Simulation summary

Formula & System & Functional & Remark & Result \\
\hline
N-decorated (10$\bar{1}$3)[1$\bar{2}$10] symmetric tilt grain boundary in hcp Ru & interstitial occupancy, solute areal density of 1.5×10¹⁴ cm⁻² & r2SCAN & - & shortest nitrogen-ruthenium distance 1.92 Å; Bader partial charge on the N solute -1.06 e; Δδ$_{n}$ (normal expansion, relative to clean GB) 0.07 Å \\
the gas-phase dissociation NHCl2⁺ → NHCl + Cl⁺ & - & ωB97M-V//ωB97X-D3(BJ) & not checked against measurements & dissociation energy (T = 0 K) 5.54 eV \\
antipolar orthorhombic (Pbca) Hf0.25Zr0.75O2 with Ce on 6.25% of the cation sites & stress-free, one quasi-random Zr23Hf7Ce2O64 cell & r²SCAN+rVV10 & - & Bader charge of Ce (average) 2.41 e; Bader charge of Zr (average) 2.69 e; Bader charge of Hf (average) 2.73 e; Bader charge of O (average) -1.34 e \\
reaction Mo(CH2CHCH2)Cp(CO)2* → MoCp(CO)2* + CH2CHCH2* on Mo(110) precovered with 4.6 H per nm² & 1.75 nm² surface supercell & RPBE//rev-vdW-DF2 & only an estimate, as no saddle converged; the clean surface's value is doubtful & ΔΔE_TS (covered − clean, each vs. gas phase) 0.08 eV \\
Al–Ce co-doped polar o-phase HfO$_{2}$ (Pca2_1) with Al on 12.5% and Ce on 6.25% of cation sites, compensated by vacancies on 3.12% of O sites & fully relaxed, single Hf$_{26}$Al$_{4}$Ce$_{2}$O$_{62}$ SQS & r2SCAN & not checked against measurements; the cell is held, and may deform if free & mean optical dielectric constant 4.68 \\
atomic F adsorbed on hydroxylated α-Al2O3(0001), with 15.3 bridging OH per nm² & coverage 0.73 per nm², reacted: HF (with H from the surface, unbound) & rev-vdW-DF2//r²SCAN+rVV10 & not checked against measurements; other products may be lower & E$_{ads}$ for reactive adsorption from the gas phase (negative if exothermic) -2.09 eV \\
bimolecular gas-phase exchange InCl$_{3}$ + SiH$_{2}$Cl$_{2}$ → InHCl$_{2}$ + SiHCl$_{3}$ & - & PBE0-D3(BJ)//ωB97X-D3(BJ) & not checked against measurements & 298 K activation enthalpy for the singlet channel measured from the separated-reactant asymptote 57.5 kJ mol⁻¹ \\
gas-phase dissociation AlH2(SiMe3) → AlH2 + SiMe3 & - & CCSD(T)//ωB97X-D3(BJ) & not checked against measurements & bond dissociation energy at 0 K 2.95 eV \\